Simulation summary

Calculations on Zn2Sc3Ge (P-3m1) with HSE (remark: without LO-TO splitting) yield a highest zone-center phonon of 254 cm-1.
Calculations on CoTa5 (Cmmm) with GGA-PBEsol yield a lowest optical phonon at the zone centre (negative if imaginary) of 113.3 cm⁻¹.
With GGA-PBEsol, we obtain for GaAl2Lu2N5 (R-3m) (-3.6% uniaxial strain along [1-100]) a volume of 10.3 Å³/atom.
Calculations on baddeleyite-type TiO2 (P21/c) with r2SCAN+D3(BJ) (remark: without LO-TO splitting) yield a highest zone-center phonon of 803 cm-1. In the lab, TiO2 (rutile, P42/mnm) shows a highest zone-centre phonon of 826 cm⁻¹ (Raman-active B2g mode).